Simulation summary

Task: estimate the rev-vdW-DF2 result for ordered W₀.₅Mo₀.₅S₂ (space group Pmma, no. 51).
Answer: energy of formation -1.1 eV/atom

Task: estimate the SevenNet-0 (machine-learned potential) result for ordered AlTa₀.₅Nb₀.₅O₄ (space group Immm, no. 71).
Answer: energy of formation -2.8 eV/atom

Q: What does PBE+D3(BJ) give for a sheet of SrHfTe6 (space group Amm2) (1 layer)?
A: The energy of formation is -0.6 eV/atom.

Task: estimate the DFT-PBEsol result for InPbTe₂ (space group P4/mmm, no. 123).
Answer: energy of formation -0.3 eV/atom

Task: estimate the MACE-MPA-0 (machine-learned potential) result for In2GaAlS6 (space group R3).
Answer: energy of formation -0.6 eV/atom

Q: What does MACE-MPA-0 (machine-learned potential) give for a sheet of TaSnS4 (space group P2/m) (1 layer) (remark: doubtful: it includes the strain energy of another functional's geometry)?
A: The energy of formation is -0.7 eV/atom.

Q: What does DFT (LDA) give for ZrSnSSe₃ (space group Cm, no. 8) (remark: doubtful: it includes the strain energy of another functional's geometry)?
A: The energy of formation is -0.9 eV/atom.

Task: estimate the DFT-PBE result for InGaAlAs3 (space group P3m1) (remark: doubtful: it includes the strain energy of another functional's geometry).
Answer: energy of formation -0.3 eV/atom

Q: What does PBE+D3(BJ) give for BiInTe₃ (space group C2/m, no. 12)?
A: The energy of formation is -0.2 eV/atom.

Task: estimate the DFT (LDA) result for Nb2SbO7F (space group Amm2).
Answer: energy of formation -2.6 eV/atom

Q: What does DFT-PBEsol give for K5Sr2As3 (space group I4/mmm)?
A: The energy of formation is -0.6 eV/atom.

Q: What does PET-OMat-S (machine-learned potential) give for a two-dimensional structure of ordered Zr₀.₅Ti₀.₅Te₂ (space group P2/m, no. 10) (thickness 1 layer) (remark: doubtful: it includes the strain energy of another functional's geometry)?
A: The energy of formation is -0.8 eV/atom.

Task: estimate the rVV10 result for a sheet of SnGeSe4 (space group C2/m) (1 layer) (remark: doubtful: it includes the strain energy of another functional's geometry).
Answer: energy of formation -0.1 eV/atom

Q: What does DFT-PBEsol give for a two-dimensional structure of In₅GaSe₆?
A: The energy of formation is -0.5 eV/atom.

Task: estimate the DFT-PBE result for ordered CaZr₀.₅Ti₀.₅O₃ (space group I4/m, no. 87).
Answer: energy of formation -3.3 eV/atom

Task: estimate the DFT-PBEsol result for SrCaOsH₆ (space group F-43m, no. 216).
Answer: energy of formation -0.6 eV/atom

Q: What does DFT (LDA) give for NiAg (space group P-6m2) (remark: doubtful: it includes the strain energy of another functional's geometry)?
A: The energy of formation is 0.3 eV/atom.

Task: estimate the SevenNet-0+D3(BJ) (machine-learned potential) result for Bi₃SbSe₂Te₄ (space group Cm, no. 8).
Answer: energy of formation -0.3 eV/atom

Q: What does DFT (LDA) give for Sn3PtSe8 (space group P-3m1) (remark: doubtful: it relaxed to a cell whose proportions differ from the given one's by over 8%)?
A: The energy of formation is -0.4 eV/atom.

Task: estimate the DFT-PBE result for stannic oxide (space group P6₂22, no. 180).
Answer: energy of formation -1.3 eV/atom
In experiments on SnO2 (rutile, P42/mnm), the formation enthalpy is -138.8 kcal/mol.

Q: What does LAK give for tetragonal hafnium dioxide (remark: doubtful: it includes the strain energy of another functional's geometry)?
A: The energy of formation is -3.9 eV/atom.
When HfO2 (phase not stated) is measured, the formation enthalpy is -271 kcal/mol (298 K).

Q: What does r2SCAN+D3(BJ) give for Sb8SeS11 (space group Pm) (remark: doubtful: it includes the strain energy of another functional's geometry)?
A: The energy of formation is -0.4 eV/atom.

Task: estimate the DFT-PBE result for CuMnSe2 (space group R-3m).
Answer: energy of formation -0.3 eV/atom

Q: What does vdW-DF-C09 give for TiWCo4 (space group P-6m2) (remark: doubtful: it includes the strain energy of another functional's geometry)?
A: The energy of formation is -0.2 eV/atom.